rev-vdW-DF2 gives AlF* + H* → Al* + HF* on the Rh(100) surface (remark: this method missed its lab check; no saddle was found on the path; the top lies below the separated reactants or products) an energy barrier of the proposed pathway from the isolated adsorbed reactants of 2.04 eV.
RPBE//rev-vdW-DF2 predicts that the MoNBr2(a) + H(a) → MoNBr(a) + HBr(a) step on a β-Mo2N(001) slab with both Mo and N in the terminating layer (remark: no saddle, and the path may rise further) has an energy barrier of the proposed pathway from the isolated adsorbed reactants of 2.37 eV.